Simulation summary

AgC4N3 in Ima2, Rh substituting for Ag, 16.7% Rh
functional: r²SCAN
net spin moment of the cell: 2 μB
largest spin moment on one atom: 1.428 μB

reidite (ZrSiO4) in I41/a, Fe substituting for Zr, 1 in 8
functional: GGA-PBEsol
remark: doubtful: the moment doesn't fit the electron count, so bands are partly filled on this k-mesh
net spin moment of the cell: 4.216 μB
largest spin moment on one atom: 3.604 μB

CdSnO2 in P1, neutral Sn vacancy (site 1 of 3), 24-atom cell
functional: HSE06+D3(BJ)
remark: doubtful
net spin moment of the cell: 0.500 μB
largest spin moment on one atom: 0.139 μB

Bi2Al4O9 in Pbam, As substituting for O (site 3 of 4), 1 in 18
functional: MS0
net spin moment of the cell: 0.999 μB
largest spin moment on one atom: 0.361 μB

wurtzite zinc selenide, selenium-site germanium, 1 in 18
functional: r²SCAN+D3(BJ)-ATM
net spin moment of the cell: 2 μB
largest spin moment on one atom: 0.445 μB

wolframite-type MgWO4 in P2/c, Rh substituting for W, 1 in 8
functional: AK13
net spin moment of the cell: 2.999 μB
largest spin moment on one atom: 1.304 μB

AgCuCdGeSe4 in I-4, Ni substituting for Ag, 1 in 4
functional: GGA-PBEsol
remark: doubtful: the moment doesn't fit the electron count, so bands are partly filled on this k-mesh
net spin moment of the cell: 0.883 μB
largest spin moment on one atom: 0.556 μB

CuNb2O6 in P-1, Fe substituting for Cu, 1 in 4
functional: GGA-PBEsol
remark: not the ground state
net spin moment of the cell: 7 μB
largest spin moment on one atom: 3.863 μB

Al1 Co1 Pt1 Ti1 in R3m, neutral platinum-on-cobalt antisite defect, 32-atom cell
functional: HSE
remark: doubtful
net spin moment of the cell: 0.499 μB
largest spin moment on one atom: 1.825 μB

BaGaBO3F2 in P63/m, Cd substituting for Ga, 1 in 6
functional: OFR2
net spin moment of the cell: 1 μB
largest spin moment on one atom: 0.170 μB

β-lithium orthotantalate in C2/c, lithium-site platinum (site 3 of 3), 1 in 12
functional: r²SCAN+rVV10
net spin moment of the cell: 1 μB
largest spin moment on one atom: 0.642 μB

palladium tetrafluoride, palladium-site cobalt in a sheet, 1 in 4
functional: LDA
remark: doubtful: the moment doesn't fit the electron count, so bands are partly filled on this k-mesh
net spin moment of the cell: 2.033 μB
largest spin moment on one atom: 1.927 μB

LiAc2FeO6 in Fm-3m, neutral Fe-on-Li antisite, 40-atom cell
functional: GGA-PBEsol
remark: not the ground state
net spin moment of the cell: 15 μB
largest spin moment on one atom: 3.259 μB

L12 FePd3 in Pm-3m, Ru substituting for Fe, 1 in 8
functional: BEEF-vdW
remark: doubtful
net spin moment of the cell: 32.74 μB

Sr4Hf3TiO12 in P-1, F substituting for O (site 5 of 6), 1 in 24
functional: N12
remark: doubtful: the moment doesn't fit the electron count, so bands are partly filled on this k-mesh
net spin moment of the cell: 0.732 μB
largest spin moment on one atom: 0.271 μB

β-InSe in P63/mmc, neutral In vacancy, 32-atom cell
functional: LDA
remark: doubtful
net spin moment of the cell: 0.469 μB
largest spin moment on one atom: 0.048 μB

post-perovskite sodium zinc fluoride, neutral sodium vacancy, 30-atom cell
functional: r²SCAN
remark: doubtful
net spin moment of the cell: 0.996 μB

C1 N1 Na1 S1 in Pnma, sulfur-site phosphorus, 1 in 8
functional: r²SCAN
net spin moment of the cell: 1 μB
largest spin moment on one atom: 0.198 μB

Cs2 F6 Mo1 in P-3m1, neutral cesium vacancy, 27-atom cell
functional: vdW-DF2
net spin moment of the cell: 5 μB
largest spin moment on one atom: 1.315 μB

cesium pentafluoroaluminate in P4/mmm, aluminum-site silicon, 1 in 4
functional: LDA
remark: doubtful
net spin moment of the cell: 0.111 μB
largest spin moment on one atom: 0.001 μB

SbI3Cl8 in P-1, Se substituting for I (next to 2 I), 11.1% Se
functional: LDA
net spin moment of the cell: 1 μB
largest spin moment on one atom: 0.216 μB

Rb2LiVBr6 in P-3m1, neutral Br vacancy, 30-atom cell
functional: HISS
net spin moment of the cell: 7 μB
largest spin moment on one atom: 2.676 μB

Al1 In6 P7 in R3m, neutral phosphorus vacancy (site 5 of 7), 42-atom cell
functional: r²SCAN+D3(BJ)
remark: doubtful: the moment doesn't fit the electron count, so bands are partly filled on this k-mesh
net spin moment of the cell: 0.875 μB
largest spin moment on one atom: 0.148 μB

Ga8Se5S3 in P3m1, Sn substituting for Ga (site 2 of 8), 1 in 24
functional: rVV10
remark: doubtful
net spin moment of the cell: 0.250 μB
largest spin moment on one atom: 0.036 μB

Al2 B6 N5 P3 in P3m1, phosphorus-site selenium (site 1 of 3), 8.33% Se
functional: HSE12
remark: doubtful
net spin moment of the cell: 0.000 μB
largest spin moment on one atom: 0.001 μB

Ca3NSb in P63/mmc, Sn substituting for Sb, 1 in 6
functional: r²SCAN
remark: doubtful
net spin moment of the cell: 0.122 μB
largest spin moment on one atom: 0.016 μB

Sc4In3N7 in Imm2, C substituting for N (site 3 of 7), 1 in 14
functional: MS-PBEl
remark: doubtful: the moment doesn't fit the electron count, so bands are partly filled on this k-mesh
net spin moment of the cell: 0.748 μB
largest spin moment on one atom: 0.176 μB

Cl6 In1 Li2 Rb1 in R-3, neutral indium self-interstitial, 30-atom cell
functional: LDA
net spin moment of the cell: 1 μB
largest spin moment on one atom: 0.398 μB

double perovskite Sc2MnNiO6, neutral nickel vacancy, 40-atom cell
functional: vdW-DF2
remark: not the ground state
net spin moment of the cell: 16 μB
largest spin moment on one atom: 2.712 μB

Ag2 As1 Cu1 O4 in P1, oxygen-site hydrogen (site 3 of 4), 1 in 16
functional: r²SCAN+rVV10
net spin moment of the cell: 1 μB
largest spin moment on one atom: 0.612 μB

ordered Hf0.75Zr0.25S1.75Se0.25 in P3m1, sulfur-site phosphorus (site 1 of 7), 1 in 28
functional: rVV10
remark: doubtful
net spin moment of the cell: 0.099 μB
largest spin moment on one atom: 0.023 μB

InAlB2P4 in Pmm2, neutral P vacancy (site 1 of 3), 32-atom cell
functional: HLE17
net spin moment of the cell: 0.998 μB
largest spin moment on one atom: 0.250 μB